At the DFT (LDA) level, cobalt phosphoselenide in Pca2_1 shows a conduction-band effective mass of 1.74 mₑ.
According to r2SCAN+D3(BJ), a two-dimensional structure of CaMgP2Se6 in R3 (3-layer) has a conduction-band effective mass of 0.47 mₑ.
At the optB88-vdW level, Ca2MnI6 in R-3 (remark: doubtful) shows a conduction-band effective mass of 3.90 mₑ.
At the DFT-r2SCAN level, Mg2Cd2HgTe5 in Imm2 shows a conduction-band effective mass of 0.13 mₑ.
According to DFT-r2SCAN, Rb2GeClIBr2 in Immm has a conduction-band effective mass of 0.12 mₑ.
At the GAM level, BaSrPbV2O8 in R3m shows a conduction-band effective mass of 1.22 mₑ.
According to v2-sregTM, LiNbO3-type ZnSnO3 in R3c has a conduction-band effective mass of 0.21 mₑ.
According to r2SCAN+rVV10, Mo4SeS2Te5 in Cm (remark: doubtful) has a conduction-band effective mass of 0.72 mₑ.